Calculated properties

Crystal	Method	Shortest C–Hf bond length between adsorbate and surface [Å]	r_max(C–C), adsorbate-internal bonds [Å]
CHCHCHCHCCH adsorbate on the Hf/N-terminated HfN(100) facet	rev-vdW-DF2	2.34	1.50